First-principles data

the MnSbSe2Br (001) surface (space group Pnma) (12.7 Å thick layer) was studied in HISS (remark: not the ground state), where its electron affinity equals 4.14 eV.